First-principles data

Crystal & Symmetry & System & Method & Remark & Result & experiment \\
\hline
hexagonal BN & P$\bar{6}$m2, no. 187 & 2D sheet, 3-layer-thick film & LDA & - & electron affinity 1.77 eV & BN (cubic, F-43m): electron affinity = -0.3 eV \\
trigonal HfZrTiN$_{3}$ & P3m1, no. 156 & - & SevenNet-0 (machine-learned potential) & - & lowest optical phonon at the zone centre (negative if imaginary) 103.0 cm⁻¹ & - \\
monoclinic NbWSe$_{4}$ & Cm, no. 8 & 2D sheet, 2-layer-thick film & r2SCAN+D3(BJ) & - & mean distance to the nearest neighbour 2.543 Å; height between the outermost atoms 9.815 Å; mean spacing of the layers 6.407 Å & - \\
WC-type NbN & P$\bar{6}$m2, no. 187 & - & PBEsol & - & density of states within about 0.2 eV of the Fermi level 0.120 states/eV per atom & - \\
CdS & P-3m1 & Sb substituting for Cd, 1 in 18 & PBE & - & calculated widest gap near the Fermi level 0.325 eV; calculated gap between filled and empty levels 0.000 eV & undoped CdS (phase not stated): band gap = 2.4 eV (bulk macrocrystals) \\
monoclinic ordered Al$_{0.25}$Ga$_{0.75}$N(010) surface & Cm, no. 8 & 7.9 Å slab & PBE & doubtful: it includes the strain energy of another functional's geometry & surface energy 1.82 J/m² & - \\
orthorhombic ordered AlP$_{0.5}$As$_{0.5}$(110) surface & Pmn2$_{1}$, no. 31 & 13.6 Å slab & HSE06@PBE & - & electron affinity 3.57 eV & - \\
monoclinic SbVS$_{4}$ & P2/m, no. 10 & 2D sheet, 2-layer-thick film & rVV10 & doubtful & work function 5.77 eV & - \\